First-principles data

| Crystal | Space group | Theory | Result | measured |
|---|---|---|---|---|
| S | C2 | r²SCAN+rVV10 shifted to the HSE06 gap | refractive index along the b axis at 589 nm 2.13; refractive index along a* (λ = 589 nm) 2.19; RI at 589 nm (along c) 2.92 | S (amorphous): refractive index 1.998 (at 589 nm, 298 K); S (α, orthorhombic, Fddd): refractive index 2.0377 (at 589 nm, orthorhombic) |
| CsCdRuCl6 | C2 | r²SCAN+rVV10 shifted to the HSE06 gap | refractive index along a* (λ = 589 nm) 1.82; RI at 589 nm (along c) 2.04; refractive index along the b axis at 589 nm 2.16 | - |
| BiSb3Te3S3 | Cm | r²SCAN+rVV10 shifted to the HSE06 gap | 589 nm refractive index along an indicatrix axis inclined at 10° to a 5.15; refractive index along the b axis at 589 nm 5.93; refractive index at 589 nm nearly normal to the ab plane 6.05 | - |
| Hg2SiTe4 | I-4 | r²SCAN+rVV10 shifted to the HSE06 gap | ordinary refractive index at 589 nm 4.39; RI at 589 nm (along c) 4.08 | - |
| ZnRb3Br5 | Pnma | r²SCAN+rVV10 shifted to the HSE06 gap | a-axis refractive index at 589 nm 1.73; refractive index along the b axis at 589 nm 1.75; RI at 589 nm (along c) 1.74 | ZnRb3Br5 (phase not stated): refractive index 1.656 (at 589 nm) |
| WRb3H7 | Fmm2 | r²SCAN shifted to the HSE06 gap | a-axis refractive index at 589 nm 1.80; refractive index along the b axis at 589 nm 1.81; RI at 589 nm (along c) 1.81 | - |
| Ti2AlKO6 | C2/c | r²SCAN shifted to the HSE06 gap | n (λ = 589 nm, E at 33° to c) 1.81; refractive index along the b axis at 589 nm 1.86; 589 nm refractive index along an indicatrix axis inclined at 55° to a 1.88 | - |
| NiMg14SrO16 | P4/mmm | r²SCAN+U shifted to the HSE06 gap | ordinary refractive index at 589 nm 1.74; RI at 589 nm (along c) 1.76 | - |
| VMgN2 | P2/c | r²SCAN shifted to the HSE06 gap | n (λ = 589 nm, E nearly ⊥ bc) 3.17; refractive index along the b axis at 589 nm 4.03; n (λ = 589 nm, E at 7° to c) 7.26 | - |
| KSO3Cl | Pnma | r²SCAN shifted to the HSE06 gap | a-axis refractive index at 589 nm 1.66; refractive index along the b axis at 589 nm 1.58; RI at 589 nm (along c) 1.63 | - |
| FeYGe2O7 | C2/m | r²SCAN+U shifted to the HSE06 gap | n (λ = 589 nm, E at 55° to c) 1.89; refractive index along the b axis at 589 nm 1.92; 589 nm refractive index along an indicatrix axis inclined at 28° to a 1.95 | - |
| Sc2SmRb3Te6 | C2/m | r²SCAN+rVV10 shifted to the HSE06 gap | RI (λ = 589 nm, ⊥ ab plane) 2.65; refractive index along the b axis at 589 nm 3.08; a-axis refractive index at 589 nm 3.08 | - |
| In2ScNaBr6 | R3 | r²SCAN+rVV10 shifted to the HSE06 gap | ordinary refractive index at 589 nm 2.18; RI at 589 nm (along c) 2.13 | - |
| IrSeI | C2/m | r²SCAN+rVV10 shifted to the HSE06 gap | 589 nm refractive index along an indicatrix axis inclined at 11° to a 3.64; n (λ = 589 nm, E at 20° to c) 4.46; refractive index along the b axis at 589 nm 4.65 | - |
| B4O5F2 | C2/m | r²SCAN+rVV10 shifted to the HSE06 gap | n (λ = 589 nm, E at 66° to c) 1.41; 589 nm refractive index along an indicatrix axis inclined at 22° to a 1.52; refractive index along the b axis at 589 nm 1.56 | - |
| VBa2N3 | Cmce | r²SCAN shifted to the HSE06 gap | a-axis refractive index at 589 nm 2.77; refractive index along the b axis at 589 nm 2.77; RI at 589 nm (along c) 2.82 | - |
| KAgPaTe3 | Cmcm | r²SCAN+rVV10 shifted to the HSE06 gap | a-axis refractive index at 589 nm 2.92; refractive index along the b axis at 589 nm 2.62; RI at 589 nm (along c) 2.92 | - |
| SnBa3P4 | Pnma | r²SCAN+rVV10 shifted to the HSE06 gap | a-axis refractive index at 589 nm 3.79; refractive index along the b axis at 589 nm 2.71; RI at 589 nm (along c) 3.57 | - |
| Be2AgTl3F8 | P-3m1 | r²SCAN shifted to the HSE06 gap | ordinary refractive index at 589 nm 1.77; RI at 589 nm (along c) 1.76 | - |
| titanite-type CaSi2O5 | - | r²SCAN shifted to the HSE06 gap | 589 nm refractive index along an indicatrix axis inclined at 22° to a 1.72; n (λ = 589 nm, E at 46° to c) 1.73; refractive index along the b axis at 589 nm 1.76 | - |
| Na2ZrSeS2 | C2/m | r²SCAN shifted to the HSE06 gap | n (λ = 589 nm, E at 7° to c) 2.53; n (λ = 589 nm, E nearly ⊥ bc) 2.76; refractive index along the b axis at 589 nm 2.76 | - |
| Na4NdHo3Te8 | R-3m | r²SCAN+rVV10 shifted to the HSE06 gap | ordinary refractive index at 589 nm 3.09; RI at 589 nm (along c) 2.76 | - |
| NbNaCs2OF5 | I4mm | r²SCAN shifted to the HSE06 gap | ordinary refractive index at 589 nm 1.57; RI at 589 nm (along c) 1.67 | - |
| KTeOF3 | P42/n | r²SCAN shifted to the HSE06 gap | ordinary refractive index at 589 nm 1.67; RI at 589 nm (along c) 1.68 | - |
| ordered CoBr1.5Cl0.5 | Pmm2 | r²SCAN+U+rVV10 shifted to the HSE06 gap | a-axis refractive index at 589 nm 1.91; refractive index along the b axis at 589 nm 1.95; RI at 589 nm (along c) 1.90 | - |
| PuInCaBr6 | P-31c | r²SCAN+rVV10 shifted to the HSE06 gap | ordinary refractive index at 589 nm 1.92; RI at 589 nm (along c) 1.89 | - |
| SrGe2Br6 | P21/c | r²SCAN+rVV10 shifted to the HSE06 gap | refractive index along the b axis at 589 nm 2.12; n (λ = 589 nm, E at 49° to c) 2.17; 589 nm refractive index along an indicatrix axis inclined at 19° to a 2.21 | - |
| ordered Ga1.75Al0.25O3 | P-1 | r²SCAN shifted to the HSE06 gap | 589 nm refractive index along an indicatrix axis inclined at 36° to b 1.85; 589 nm refractive index along an indicatrix axis inclined at 39° to a 1.87; n (λ = 589 nm, E at 42° to c) 1.87 | - |
| SnK2SbH | P21/m | r²SCAN+rVV10 shifted to the HSE06 gap | 589 nm refractive index along an indicatrix axis inclined at 47° to a 2.56; n (λ = 589 nm, E at 35° to c) 2.99; refractive index along the b axis at 589 nm 4.06 | - |
| K4UO10P2 | P42/nmc | r²SCAN shifted to the HSE06 gap | ordinary refractive index at 589 nm 1.63; RI at 589 nm (along c) 1.67 | - |
| Hg2(H4TeO6)(H6TeO6)·2H2O | P-1 | r²SCAN+rVV10 shifted to the HSE06 gap | 589 nm refractive index along an indicatrix axis inclined at 46° to a 1.72; 589 nm refractive index along an indicatrix axis inclined at 45° to b 1.75; 589 nm refractive index along an indicatrix axis inclined at 51° to a 1.91 | - |
| MnV2O6 | P-31m | r²SCAN+U shifted to the HSE06 gap | ordinary refractive index at 589 nm 4.47; RI at 589 nm (along c) 4.53 | - |